Computed values

| Compound | Symmetry | Functional | Remark | Enthalpy of formation [eV/atom] | measured |
|---|---|---|---|---|---|
| Al4AsPSb2 | Cm | revPBE | doubtful: it includes the strain energy of another functional's geometry | -0.3 | - |
| HfSSe | P3m1 | GGA-PBEsol | doubtful: it includes the strain energy of another functional's geometry | -1.5 | - |
| lead zirconium tin oxide (PbZrSn2O8) | Cmm2 | GGA-PBEsol | - | -2.0 | - |
| ordered Hf0.75Zr0.25N | Pm-3m | GGA-PBE | - | -1.7 | - |
| L10 NiPt | - | rev-vdW-DF2 | doubtful: it includes the strain energy of another functional's geometry | -0.1 | Pt0.5Ni0.5 (alloy, Fm-3m): formation enthalpy -9.264 kJ/mol (298 K, solid solution, from solid Pt and Ni) |
| SnGe5Se2Te4 | Cm | MACE-MPA-0 (machine-learned potential) | - | -0.2 | - |
| SnPb3Se2S2 | Pmm2 | SevenNet-0 (machine-learned potential) | - | -0.5 | - |
| NbMo3Se8 | Pmm2 | r²SCAN+D3(BJ) | - | -0.8 | - |